At the HSE06 level, Cd6S2SeTe3 [P3m1] shows a computed band gap of 0.9 eV.
At the PBE0 level, Tb2O2Te [I4/mmm] shows a computed band gap of 2.6 eV.
At the LDA level, VHf3S4Te4 [P3m1] (+3.6% shear strain between [11-20] and [0001]) shows a computed band gap of 0.0 eV.
According to r²SCAN, MgHfRh4Zn2 [P4/mmm] (P4/mmm order with 100% unlike pairs) has a computed band gap of 0.0 eV.
At the HSE06+D3(BJ) level, C6Cl6 [P21/c] shows a computed band gap of 4.5 eV.
According to HSE06, Heusler ScCo₂Sn has a computed band gap of 0.0 eV.
At the HSE06 level, AgPbOBr [P4/nmm, #129] (at 2 GPa) shows a computed band gap of 1.3 eV.
At the HSE06+D3(BJ) level, C₆H₅I₂N [P2₁2₁2₁, #19] shows a computed band gap of 3.8 eV.
According to PBE0, CuAuAl2Te4 [I-4] (at 2 GPa) has a computed band gap of 2.5 eV.
At the BEEF-vdW level, C₆H₁₄CuN₄O₁₂ [P1̄, #2] shows a computed band gap of 1.0 eV.
At the HLE17 level, AlAu₃O₆ [C2/m, #12] (+1% uniaxial strain along [010]) shows a computed band gap of 0.9 eV.
At the rev-vdW-DF2 level, PdO₂F₅ [P1, #1] (+2.4% uniaxial strain along [001], other dimensions held) shows a computed band gap of 0.0 eV.